[r2SCAN meta-GGA] one Ir interstitial in porous carbon-doped oxide (SiCOH) with a methyl-to-Si ratio of 2/3, charge +1, Fermi level at mid-gap, mean over cells' lowest sites (remark: not checked against measurements; the glass is a bond-switching model): solution energy (against bulk Ir) = 4.38 eV, solution energy (against a free Ir atom) = -2.73 eV
[r2SCAN ΔSCF] Si (elemental silicon), Te_Si–Bi_Si complex, charge +1, atom: Si with 3 Si at 2.34 to 2.36 Å and 1 Te at 2.56 Å, 2.6 Å from the defect (remark: such values missed their lab check; one k-point can split like atoms by about 0.3 eV; the frozen core may make Si's shifts 10 to 20% too large): core-level Si 2p binding-energy shift (relative to the perfect crystal) = 0.71 eV, initial-state part of the Si 2p shift (relative to the perfect crystal) = 0.86 eV, final-state (screening) part of the Si 2p shift (relative to the perfect crystal) = -0.15 eV
[LAK with a full core hole on r2SCAN geometries] amorphous In-Ga oxide (In:Ga = 1:2), O atom (neighbours Ga at 1.84 Å (which has 4 O), Ga at 1.87 Å (4 O), Ga at 1.88 Å (4 O)), defect-free, quenched sample 1, 1 eV broadening, energy scale calibrated to ZnO's measured peak (remark: not checked against measurements; a learned potential made the glass): peak cross-section of the O K-edge absorption (1st of 3 peaks) = 0.95 Mb, peak cross-section of the O K-edge absorption (2nd of 3 peaks) = 1.29 Mb, peak cross-section of the O K-edge absorption (3rd of 3 peaks) = 0.41 Mb
[r2SCAN meta-GGA] Mn diffusion along the (10-12)[1-210] symmetric tilt grain boundary in hcp Ru (remark: this method missed its lab check): energy of the substitutional Mn above the most stable state of Mn there = 0.00 eV, energy of the pair of substitutional Mn and a vacancy on Ru sites above the most stable state of Mn there = 1.47 eV, energy of the Mn interstitial or interstitialcy above the most stable state of Mn there = 3.30 eV